Simulation summary

compound, symmetry, system, method, average isomer shift relative to Ir metal [mm/s]
Ir₃Sn₂Ti₂, "R3m, No. 160", 193Ir Mössbauer parameters, r²SCAN, -0.06
Ir₅RhTi₂, "Amm2, No. 38", 193Ir Mössbauer parameters, r²SCAN, 0.78
Ir₂PtRh, "R3m, No. 160", 193Ir Mössbauer parameters, r²SCAN, 0.08
AlCa₂Ir₄Si₃, "P4̄m2, No. 115", 193Ir Mössbauer parameters, r²SCAN, 0.85
MgIr3B4, Cmcm, 193Ir Mössbauer spectrum, r²SCAN, -0.04
BeGa₄Ir₅, "P4/mmm, No. 123", 193Ir Mössbauer parameters, r²SCAN, -1.03